MgO [Fm-3m], Al on Mg's site next to Ti on Mg's site, charge 0, spin 3/2, about C2v symmetry, nucleus: Ti with 6 O at 2.23 to 2.24 Å, part of the defect and with the most spin by DD-PBE0 on HSE06 geometries (remark: transition-metal guests' couplings missed their lab check; the orbital term is left out, and may be large) => axial ⁴⁷Ti hyperfine coupling b (A∥ = a + 2b) -0.65 MHz
zircon-type hafnium silicate, Al-Ti pair (Al_Si–Ti_Hf), charge +1, spin 1, about C1 symmetry, nucleus: Ti with 8 O at 1.94 to 2.35 Å, part of the defect, 4.49 Å from the atom with the most spin by PBEsol on HSE06 geometries (remark: transition-metal guests' couplings missed their lab check; the orbital term is left out, and may be large) => axial ⁴⁷Ti hyperfine coupling b (A∥ = a + 2b) 0.04 MHz
ferroelectric orthorhombic hafnium oxide, Si-Ti pair (Si_Hf–Ti_Hf), charge -3, spin 3/2, about C1 symmetry, nucleus: Ti with 7 O at 2.19 to 2.40 Å, part of the defect and with the most spin by PBEsol on HSE06 geometries (remark: transition-metal guests' couplings missed their lab check; a state with opposed spins is lower; the ground state is unsure; the electron may be partly the host's own; the orbital term is left out, and may be large) => axial ⁴⁷Ti hyperfine coupling b (A∥ = a + 2b) -1.58 MHz